Calculated properties

* LaO2 [Fm-3m, cubic]: WC volume 15 Å^3/atom
* Nb4Mn4Ni4GaSi3 [P-43m, cubic]: MACE-MPA-0 (machine-learned potential) (remark: without LO-TO splitting) top zone-centre optical mode 292 1/cm